gas-phase dissociative ionization e⁻ + In(dmp) → In + dmp⁺ (rearranged) + 2 e⁻, dmp: 3-dimethylaminopropyl / PBE0-D3(BJ)//ωB97X-D3(BJ) (remark: not checked against measurements) / 0 K thermochemical threshold energy 7.42 eV